| Compound | Space group | System | Method | Remark | Result |
|---|---|---|---|---|---|
| Ga₂AlAsN₂ | C222₁ | - | PBEsol | doubtful | hole mass (harmonic mean over directions) 0.306 m_e |
| Bi2Sb2STe5 | R3m | - | rev-vdW-DF2 | doubtful: the gap is so narrow that the bands may be inverted | hole mass (harmonic mean over directions) 0.146 m_e |
| Sr₂CoN₂O₈ | C2/m | - | r2SCAN | - | hole mass (harmonic mean over directions) 1.473 m_e; largest spin moment on one atom 2.633 μB |
| alpha-tellurium(IV) oxide | P4₁2₁2 | +3% biaxial strain in the (001) plane | SCAN+rVV10 | - | hole mass (harmonic mean over directions) 3.942 m_e; median energy of the optical transitions 6.139 eV; energy relative to the unstrained cell 7.062 meV/atom; mean in-plane stress, positive in tension 2.723 GPa |